Q: What does r2SCAN meta-GGA give for CuHfLaAs3 (P21/m, No. 11)?
A: The V/N is 22.5 Å³/atom.

Q: What does r2SCAN+rVV10 give for Bi2Y2La (P4/mbm, No. 127)?
A: The V/N is 30.9 Å³/atom.